1. WSSe, 2D sheet, two layers, parallel, Se over S: r2SCAN+rVV10 (remark: doubtful) ionization energy 6.0 eV
2. Bi2Se3, sheet, two layers, turned 180°, Se over Se: r2SCAN+rVV10 ionization energy 6.0 eV
3. WS2, 2D sheet, two layers, turned 180°, S over a hollow: PBE+D3(BJ) ionization energy 5.3 eV
4. SnS2, sheet: rVV10 ionization energy 6.9 eV
5. WSeTe, 2D sheet: rev-vdW-DF2 (remark: doubtful) ionization energy 5.5 eV
6. Tl2O, sheet: r2SCAN meta-GGA ionization energy 5.0 eV
7. InTe, 2D sheet: PBEsol+D3 ionization energy 5.5 eV
8. InSbSe2Te, 2D sheet, two layers, turned 180°, Te over Se: RPBE+D3 (remark: doubtful) ionization energy 5.6 eV
9. GeSe, sheet: r2SCAN meta-GGA (remark: doubtful) ionization energy 6.3 eV
10. GaTe, 2D sheet, two layers, turned 180°, Te over Ga: HSEsol ionization energy 5.3 eV
11. Bi2Te3, 2D sheet: PBE+D3(BJ) ionization energy 5.4 eV
12. ZrSeTe, 2D sheet: DFT-LDA (remark: doubtful) ionization energy 5.7 eV